DFT results

4H-carborundum, S_C-O_C complex, 4H polytype, charge +1, spin 1/2, on the hexagonal site of C and the hexagonal site of C, about C1 symmetry, nucleus: Si with 3 C at 1.83 to 1.85 Å and 1 S at 2.17 Å, 4.55 Å from the atom with the most spin
functional: hybrid DFT (HSE06)
remark: probably depends on the cell's size; sensitive to the k-mesh; rough, as it's sensitive to the k-mesh; the isotropic part lacks core polarization
²⁹Si principal hyperfine coupling constant (smallest in magnitude): -46.6 MHz
²⁹Si principal hyperfine coupling constant (intermediate in magnitude): -46.7 MHz
largest-magnitude principal component of A(²⁹Si): -49.6 MHz